Calculated properties

formula, case, method, remark, result
reaction WOF4(g) + 2 NH3(g) → W(s) + N2(g) + H2O(g) + 4 HF(g), -, RPBE//rev-vdW-DF2, "this method missed its lab check, putting depositions too far uphill", "reaction energy without zero-point or thermal corrections 3.69 eV; thermodynamic driving force as ΔG of reaction at 200 °C, each gas at 1 bar 1.57 eV; thermodynamic driving force as ΔG of reaction at 300 °C, each gas at 1 bar 1.16 eV; thermodynamic driving force as ΔG of reaction at 400 °C, each gas at 1 bar 0.76 eV"
(111) surface of iridium carrying 8.8 O per nm² on the terrace, "etch step *IrO2 + *O → IrO3(g) (the Ir is an adatom, and takes O from the terrace), 1.02 nm² cell", transition-state theory on RPBE//r²SCAN+rVV10, not checked against measurements; a higher saddle may lie on the way; its electronic state is in doubt, log10(k/s⁻¹) for barrier crossing at 25 °C 1.5; log10(k/s⁻¹) for barrier crossing at 250 °C 6.4; log10(k/s⁻¹) for barrier crossing at 600 °C 9.1
fluorinated anatase TiO2(001) (4.7 terminal F per nm²) with 4.7 HF per nm² adsorbed on it, "removal of one surface atom as H2O(g), 1.28 nm² cell", RPBE//r²SCAN+rVV10, "not checked against measurements; a rebuilt layer, which a real surface needn't reach; an upper bound", "minimum removal energy over the sites sampled, any ligands coming from the surface 0.63 eV"
interstitial hydrogen in amorphous indium gallium oxide (In:Ga = 1:1), 180-atom sample no. 3, HSE06 (relaxed in HSE06) + transition-state theory with r²SCAN prefactors, "a learned potential made the glass; the activation energy is too high, to judge by measurements", "log10 of the diffusion pre-exponential factor D_0 in cm²/s, charge state +1, 100 to 400 °C -0.7"